Computed values

We ran PET-OMAD-S (machine-learned potential) on Sc$_2$InTe (space group R3m) (remark: without LO-TO splitting) and found that its maximum zone-center phonon frequency (no LO-TO splitting) is 240 cm⁻¹.
When Ru$_7$Rh$_2$Ni (space group P3m1) is calculated with WC, the average DOS within approximately ±0.2 eV of the Fermi level is 0.990 states/eV per atom.
We ran r2SCAN meta-GGA on Ti$_6$Al$_2$O (space group Fm$\bar{3}$m) and found that its ΔE$_f$ is -0.92 eV atom⁻¹.
When Rb$_3$ClBr$_2$ (space group P$\bar{3}$m1) is calculated with DFT-LDA, the ΔE$_f$ is -2.20 eV atom⁻¹.